compound; system; theory; remark; result
amorphous oxide with a metal composition of In:Ga:Zn = 1:3:6; "In atom (bonded to 4 O; to 5 O without the defect; 3.82 Å from the defect) at an O vacancy holding one H (charge -1; as H on metal; the missing O was bonded to 1 Ga and 2 Zn; nearest metals Ga at 1.5 Å, Zn at 1.7 Å, Zn at 1.8 Å, Zn at 2.7 Å and Ga at 3.3 Å)"; LAK on r2SCAN geometries; "such values missed their lab check, which had only other elements; a learned potential made the glass; metals trap two of the electrons, and in HSE06 such forms are almost never as stable as charge +1"; quadrupole coupling C_Q of ¹¹⁵In -279 MHz
tetragonal (P42/nmc) ZrO2 with Sr on 3.12% of the cation sites and compensating vacancies on 1.56% of the O sites; clamped to the polar phase's (111) plane at +3% biaxial strain, in its own lowest orientation, one quasi-random Zr31SrO63 cell; r²SCAN; "not checked against measurements; the tetragonal cell is distorted, and is tetragonal only on average"; "shortest edge of the pseudocubic cell 5.174 Å; middle edge of the pseudocubic cell 5.191 Å; longest edge of the pseudocubic cell 5.265 Å"
a free-standing (101) film of 8 cation layers cut from polar orthorhombic (Pca21) HfO2; polar axis c, with 3 × (O replaced by NH) on each face per 36 Å² cell; r2SCAN+rVV10; not checked against measurements; energy of the crystal that it was cut from relative to the bulk monoclinic (P21/c) phase 44.8 meV per cation
β-Si₃N₄(0001) terminated by 6.0 NH₂ and 6.0 NH per nm², after substitution of 4.0 NH₂ per nm² by Br; in-plane supercell area: 1.50 nm2; RPBE//r2SCAN+rVV10; -; shift of the vacuum level from the unmodified surface (against the potential deep in the slab) 1.61 eV
P21/c monoclinic phase of ZrO₂ with La dopants on 6.25% of cation sites and W co-dopants on 3.12%; zero stress, one Zr₂₉La₂WO₆₄ special quasirandom structure (SQS); r2SCAN+rVV10; -; "effective coordination number of O 3.3; mean bond length of O 2.141 Å"
the gas-phase dissociation CH3CHF2 → CH3CF2 + H; parent molecule: 1,1-difluoroethane; CCSD(T)//ωB97X-D3(BJ); not checked against measurements; bond dissociation energy at 0 K 4.29 eV
InGaZnO₄ (space group R3m) doped with 3.1×10²¹ cm⁻³ B on 25% of the Ga sites; crystal with Ga and Zn in separate layers, periodic array of neutral dopants, at the undoped r2SCAN lattice, site symmetry 3m, no spin-orbit coupling; TASK on r2SCAN geometries; "not checked against measurements; the valence band edge is ill-defined"; "calculated mean energy of the impurity band in the gap (above the valence band edge) 0.23 eV; calculated bottom of the impurity band in the gap (above the valence band edge) 0.11 eV; calculated top of the impurity band in the gap (above the valence band edge) 0.39 eV; filling of the impurity band in the gap 100 %; share on B of the impurity band in the gap 0.0 %; share on B's neighbors of the impurity band in the gap 39 %"
reaction MoCp2* → Mo(cyclo[CCHCHCHCH])(Cp)* + H* on Mo(111); -; harmonic transition-state theory on rev-vdW-DF2; this method missed its lab check on barriers; "log10 of the forward rate constant in s⁻¹ (200 °C) 7.2; log10 of the forward rate constant in s⁻¹ (300 °C) 8.3; log10 of the forward rate constant in s⁻¹ (400 °C) 9.1; log10 of the backward rate constant in s⁻¹ (300 °C, per site at unit coverages) 5.8"
single gas-phase pair of neutral Al and Ar atoms; lowest-energy state found, zero impact parameter, as a function of c.m. collision energy; scalar-relativistic Hartree-Fock; not checked against measurements; "distance of closest approach (at 1 eV) 2.366 Å; distance of closest approach (at 3 eV) 1.928 Å; distance of closest approach (at 10 eV) 1.548 Å; distance of closest approach (at 30 eV) 1.254 Å; distance of closest approach (at 100 eV) 0.924 Å; distance of closest approach (at 300 eV) 0.638 Å"
amorphous In-Ga oxide (In:Ga = 1:5); "In atom (neighbours O at 2.07, 2.07, 2.12, 2.13 and 2.37 Å; nearest metal Ga at 3.06 Å), defect-free, quenched sample 1"; LAK ΔSCF on r2SCAN geometries; "not checked against measurements; a learned potential made the glass"; core-level In 3d binding-energy shift (relative to its element's mean in the defect-free film) 0.31 eV
gas-phase reaction IrCp(CO)(thf) → IrCp(CO) + THF; thf: tetrahydrofuran; a collision-limit estimate on ωB97M(2)//PBE0-D3(BJ); "not checked against measurements; a ground state's spin is unsure"; "log10 of an upper bound on the high-pressure rate constant in s⁻¹ (200 °C) 5.5; log10 of an upper bound on the high-pressure rate constant in s⁻¹ (300 °C) 8.0; log10 of an upper bound on the high-pressure rate constant in s⁻¹ (400 °C) 9.7"
N₂H₄(ads) → NH₂NH(ads) + H(ads) on HfN(100) with mixed Hf/N termination; -; rev-vdW-DF2; "not checked against measurements; the program warned about an electronic state"; reaction energy (each species adsorbed separately) -0.71 eV